DFT results

Q: What does r2SCAN+rVV10 give for CoCp(CO)2 adsorbed on bare anatase TiO2(101) (coverage 0.86 per nm², intact)?
A: The surface distortion energy is 0.08 eV, the ΔE_def of the adsorbate is 0.02 eV, the interaction energy of the strained adsorbate and surface in the distortion/interaction analysis is -1.08 eV and the ΔEc,nl on adsorption (nonlocal dispersion term) is -0.47 eV.

Task: estimate the r2SCAN+rVV10 result for CpH adsorbed on bare RuAl(110) (adsorbed as the whole molecule, 1.00 per square nanometre).
Answer: surface distortion energy 0.22 eV, ΔE_def of the adsorbate 1.57 eV, interaction energy of the strained adsorbate and surface in the distortion/interaction analysis -4.05 eV and ΔEc,nl on adsorption (nonlocal dispersion term) -0.50 eV

Task: estimate the r2SCAN+rVV10 result for SiCl4 on the pristine TiO2-terminated (001) surface of tetragonal SrTiO3 (adsorbed as the whole molecule, 0.83 per square nanometre) (remark: the real surface's reconstruction is left out; at best metastable, as a reacted form is lower in r2SCAN+rVV10).
Answer: surface distortion energy 1.91 eV, ΔE_def of the adsorbate 3.60 eV, interaction energy of the strained adsorbate and surface in the distortion/interaction analysis -7.65 eV, ΔEc,nl on adsorption (nonlocal dispersion term) -0.46 eV, ZPE change on adsorption 0.03 eV and highest harmonic vibrational frequency of the adsorbate 909 1/cm

Q: What does r2SCAN+rVV10 give for InMe3 adsorbed on fluorinated wurtzite ZnO(10-10), with 11.9 F per nm² (adsorbed as the whole molecule, 0.75 per square nanometre) (remark: partly dissociated, with a bond stretched by over 18%; the surface is metastable, as it has a lower form; at best metastable, as a reacted form is lower in r2SCAN+rVV10; a bond of the surface opens)?
A: The surface distortion energy is 1.75 eV, the ΔE_def of the adsorbate is 2.12 eV, the interaction energy of the strained adsorbate and surface in the distortion/interaction analysis is -5.33 eV and the ΔEc,nl on adsorption (nonlocal dispersion term) is -0.36 eV.

Task: estimate the r2SCAN+rVV10 result for HfBr4 on H-terminated diamond(100)-(2×1), one H per dimer atom (adsorbed as the whole molecule, 0.99 per square nanometre).
Answer: surface distortion energy 0.00 eV, ΔE_def of the adsorbate 0.00 eV, interaction energy of the strained adsorbate and surface in the distortion/interaction analysis -0.44 eV, ΔEc,nl on adsorption (nonlocal dispersion term) -0.37 eV, ZPE change on adsorption 0.01 eV and highest harmonic vibrational frequency of the adsorbate 277 1/cm

Task: estimate the r2SCAN+rVV10 result for GaMe3 adsorbed on W(110), with half a layer of O in threefold hollows (2×1) (adsorbed as the whole molecule, 0.88 per square nanometre) (remark: at best metastable, as a reacted form is lower in r2SCAN+rVV10).
Answer: surface distortion energy 0.02 eV, ΔE_def of the adsorbate 0.10 eV, interaction energy of the strained adsorbate and surface in the distortion/interaction analysis -0.95 eV and ΔEc,nl on adsorption (nonlocal dispersion term) -0.46 eV

Task: estimate the r2SCAN+rVV10 result for acetic acid adsorbed on hydroxylated bixbyite Y2O3(111), with 3.1 bridging OH per nm² (adsorbed as the whole molecule, 0.52 per square nanometre) (remark: at best metastable, as a reacted form is lower in r2SCAN+rVV10).
Answer: surface distortion energy 0.87 eV, ΔE_def of the adsorbate 2.46 eV, interaction energy of the strained adsorbate and surface in the distortion/interaction analysis -4.83 eV and ΔEc,nl on adsorption (nonlocal dispersion term) -0.30 eV

Q: What does r2SCAN+rVV10 give for benzaldehyde adsorbed on bare θ-TaN(0001), ending in Ta (adsorbed as the whole molecule, 1.12 per square nanometre) (remark: the surface is metastable, as it has a lower form)?
A: The surface distortion energy is 0.31 eV, the ΔE_def of the adsorbate is 5.19 eV, the interaction energy of the strained adsorbate and surface in the distortion/interaction analysis is -11.66 eV and the ΔEc,nl on adsorption (nonlocal dispersion term) is -0.88 eV.

Task: estimate the r2SCAN+rVV10 result for C2H6 on clean Ni(111) (adsorbed as the whole molecule, 1.20 per square nanometre).
Answer: surface distortion energy 0.00 eV, ΔE_def of the adsorbate 0.01 eV, interaction energy of the strained adsorbate and surface in the distortion/interaction analysis -0.32 eV and ΔEc,nl on adsorption (nonlocal dispersion term) -0.21 eV

Q: What does r2SCAN+rVV10 give for atomic O adsorbed on bare Si0.5Ge0.5(100), with buckled dimers (p(2×2)) (coverage 0.82 per nm²) (remark: one random arrangement of the alloy; a bond of the surface opens)?
A: The surface distortion energy is 0.94 eV, the interaction energy of the strained adsorbate and surface in the distortion/interaction analysis is -7.61 eV, the ΔEc,nl on adsorption (nonlocal dispersion term) is -0.07 eV, the ZPE change on adsorption is 0.09 eV and the highest harmonic vibrational frequency of the adsorbate is 935 1/cm.

Task: estimate the r2SCAN+rVV10 result for benzene adsorbed on fluorinated α-Al2O3(0001), with 15.3 bridging F per nm² (adsorbed as the whole molecule, 0.73 per square nanometre).
Answer: surface distortion energy 0.01 eV, ΔE_def of the adsorbate 0.00 eV, interaction energy of the strained adsorbate and surface in the distortion/interaction analysis -0.39 eV and ΔEc,nl on adsorption (nonlocal dispersion term) -0.29 eV

Q: What does r2SCAN+rVV10 give for MoF6 adsorbed on bare β-Mo2N(001) (coverage 0.69 per nm², intact) (remark: partly dissociated, with a bond stretched by over 18%; the surface is metastable, as it has a lower form)?
A: The surface distortion energy is 0.68 eV, the ΔE_def of the adsorbate is 5.25 eV, the interaction energy of the strained adsorbate and surface in the distortion/interaction analysis is -10.51 eV and the ΔEc,nl on adsorption (nonlocal dispersion term) is -0.57 eV.

Task: estimate the r2SCAN+rVV10 result for HF adsorption on AlN(0001) covered by OH on 0.75 and H2O on 0.25 of the top Al atoms (adsorbed as the whole molecule, 1.00 per square nanometre) (remark: the slab has an unscreened polarization field; the surface is metastable, as it has a lower form; at best metastable, as a reacted form is lower in r2SCAN+rVV10).
Answer: surface distortion energy 0.36 eV, ΔE_def of the adsorbate 0.46 eV, interaction energy of the strained adsorbate and surface in the distortion/interaction analysis -1.76 eV, ΔEc,nl on adsorption (nonlocal dispersion term) -0.08 eV, ZPE change on adsorption 0.05 eV and highest harmonic vibrational frequency of the adsorbate 1729 1/cm

Q: What does r2SCAN+rVV10 give for SiMe3(NMe2) adsorbed on Si(111), with one CH3 on each top Si atom (coverage 0.87 per nm², intact)?
A: The surface distortion energy is 0.01 eV, the ΔE_def of the adsorbate is 0.01 eV, the interaction energy of the strained adsorbate and surface in the distortion/interaction analysis is -0.45 eV and the ΔEc,nl on adsorption (nonlocal dispersion term) is -0.32 eV.

Task: estimate the r2SCAN+rVV10 result for SOCl2/a-SiO2 with 4.1 surface OH groups per nm² (adsorbed as the whole molecule, 0.69 per square nanometre) (remark: one small patch, and a learned potential made the glass; the surface is metastable, as it has a lower form).
Answer: surface distortion energy 0.05 eV, ΔE_def of the adsorbate 0.01 eV, interaction energy of the strained adsorbate and surface in the distortion/interaction analysis -0.76 eV, ΔEc,nl on adsorption (nonlocal dispersion term) -0.32 eV, ZPE change on adsorption 0.02 eV and highest harmonic vibrational frequency of the adsorbate 1211 1/cm

Q: What does r2SCAN+rVV10 give for 1,3-diisopropyltriazene adsorbed on bare Cu(111) (adsorbed as the whole molecule, 0.67 per square nanometre)?
A: The surface distortion energy is 0.15 eV, the ΔE_def of the adsorbate is 0.18 eV, the interaction energy of the strained adsorbate and surface in the distortion/interaction analysis is -1.87 eV and the ΔEc,nl on adsorption (nonlocal dispersion term) is -0.65 eV.